First-principles data

InGaSeTe (Fmmm) by r2SCAN (remark: doubtful: it includes the strain energy of another functional's geometry) -> enthalpy of formation -0.46 eV per atom
V4Si3Ge (Pmmm) by TPSS (remark: doubtful: it includes the strain energy of another functional's geometry) -> enthalpy of formation -0.31 eV per atom
ZrRuN2 (R-3m) by LDA (remark: doubtful: it includes the strain energy of another functional's geometry) -> enthalpy of formation -1.12 eV per atom
TaRu2 (Fd-3m) by PBEsol (remark: doubtful: it includes the strain energy of another functional's geometry) -> enthalpy of formation -0.03 eV per atom
NaLiCu2O4 (P-1) by PBE+D3(BJ) (remark: doubtful: it includes the strain energy of another functional's geometry) -> enthalpy of formation -1.06 eV per atom
Cr6SiAs (Pm-3) by PBE (remark: doubtful) -> enthalpy of formation -0.20 eV per atom
SrZn2Sb2 (P-4m2) by LDA -> enthalpy of formation -0.18 eV per atom
Cd4HgSe5 (I-4) by PBE -> enthalpy of formation -0.58 eV per atom
Ni2Zn2SbAs (P4mm) by PBEsol -> enthalpy of formation -0.13 eV per atom
Mg3S2Se (I4/mmm) by PBEsol -> enthalpy of formation -1.40 eV per atom
Ti2GeSi3 (Aem2) by PBEsol -> enthalpy of formation -0.42 eV per atom
YErCoGe2 (C2/m) by PBE -> enthalpy of formation -0.76 eV per atom
spinel CdGa2O4 by r2SCAN (remark: doubtful: it includes the strain energy of another functional's geometry) -> enthalpy of formation -1.87 eV per atom [experiment: formation enthalpy = -324.1 kcal/mol (298 K)]
CuAu-ordered GaAlN2 by r2SCAN -> enthalpy of formation -1.17 eV per atom
YSc4GaN6 (Cm) by r²SCAN+rVV10 -> enthalpy of formation -1.84 eV per atom
TiNiGe2Si2 (F222) by SevenNet-0 (machine-learned potential) -> enthalpy of formation -0.19 eV per atom
BaCaTi2O6 (Amm2) by PBEsol -> enthalpy of formation -3.22 eV per atom
Zn4ZrGeSi2N8 (P1) by PET-OMat-S (machine-learned potential) -> enthalpy of formation -0.67 eV per atom
TiZr4O10 (I4/mmm) by MACE-MPA-0 (machine-learned potential) -> enthalpy of formation -3.32 eV per atom
Mg2CdZn3O6 (Cm) by PBE (remark: doubtful: it includes the strain energy of another functional's geometry) -> enthalpy of formation -1.77 eV per atom
Pb3HfZrSnO9 (P3m1) by MACE-MPA-0 (machine-learned potential) -> enthalpy of formation -2.29 eV per atom
Sn2S2SeTe (P3m1) by PET-OMat-S (machine-learned potential) (remark: doubtful: it includes the strain energy of another functional's geometry) -> enthalpy of formation -0.24 eV per atom
Dy2Co3Ge5 (C2/c) by PBE -> enthalpy of formation -0.58 eV per atom
K6ZnTe4 (P63mc) by r2SCAN -> enthalpy of formation -1.15 eV per atom
InGaPSb (Pm) by PBE+D4 -> enthalpy of formation -0.14 eV per atom
PbSnPBi (R3m) by AM05 (remark: doubtful: it includes the strain energy of another functional's geometry) -> enthalpy of formation 0.26 eV per atom
B3BiAsSb (P3m1) by PBE -> enthalpy of formation 0.48 eV per atom
ScInN2 (P4/mmm) by PBEsol -> enthalpy of formation -0.90 eV per atom
AuSn (Pnma) by r2SCAN (remark: doubtful: it includes the strain energy of another functional's geometry) -> enthalpy of formation -0.10 eV per atom [experiment: AuSn (hexagonal, P63/mmc): formation enthalpy = -30.5 kJ/mol (298 K)]
BiSbSeTe2 (R3m) by PBE+D3(BJ) -> enthalpy of formation -0.25 eV per atom
ScCdInC2 (P-4m2) by optB88-vdW -> enthalpy of formation 0.72 eV per atom
PtNi3Ge4 (Pm) by SevenNet-l3i5 (machine-learned potential) -> enthalpy of formation -0.37 eV per atom